Crystal  System  Theory  Remark  Result
the reaction Ti(NH)I3* → TiNI3* + H* on N/Ti-terminated TiN(100)  -  optB88-vdW//rev-vdW-DF2  the same calculation in rev-vdW-DF2 missed its lab check  forward activation barrier from the adsorbed reactant 1.61 eV
dissociation of adsorbed cyclo[C(CHCH)CHCHCHCHCH] into cyclo[C(CHC)CHCHCHCHCH]* and H* on Ru(10-11)  -  r²SCAN+rVV10//rev-vdW-DF2  the same calculation in rev-vdW-DF2 missed its lab check  forward activation barrier from the adsorbed reactant 0.37 eV
CH3(a) → CH2(a) + H(a) step on the C49-TiSi2(021) slab terminated by Si (bulk cell with a < c < b)  -  RPBE//rev-vdW-DF2  -  forward activation barrier from the adsorbed reactant 1.01 eV
H abstraction from adsorbed AlH2(N(CH3)3), giving AlH(N(CH3)3)* + H*, on Al/Co-terminated CoAl(110)  -  rev-vdW-DF2  this method missed its lab check  forward activation barrier from the adsorbed reactant 0.01 eV
the reaction CH2NH2* → CH2NH* + H* on N-terminated ε-TaN(10-11)  -  rev-vdW-DF2  this method missed its lab check  forward activation barrier from the adsorbed reactant 0.90 eV
the reaction NH3* → NH2* + H* on Rh(111) precovered with 3.0 CH2CHCH2 per nm²  1.01 nm² cell  r²SCAN+rVV10//rev-vdW-DF2  the same calculation in rev-vdW-DF2 missed its lab check on clean surfaces' barriers; the slab's lower magnetic state isn't used  forward activation barrier from the adsorbed reactant 1.29 eV; reverse activation barrier from the separately adsorbed products 1.36 eV; transition-state energy relative to the gas-phase reactant 0.36 eV; transition-state energy relative to that on the clean surface, both referenced to the gas phase 0.24 eV
the reaction CCCCC* → CCC* + C2* on Al-terminated Al3Ta(110)  -  optB88-vdW//rev-vdW-DF2  the same calculation in rev-vdW-DF2 missed its lab check  forward activation barrier from the adsorbed reactant 0.89 eV
dissociation step *CHCHCHCHCCHCHCH → *CHCHCHCHC + *CHCHCH on the Al-terminated (001) facet of theta-phase CuAl2  -  RPBE//rev-vdW-DF2  the surface itself rearranges  forward activation barrier from the adsorbed reactant 1.33 eV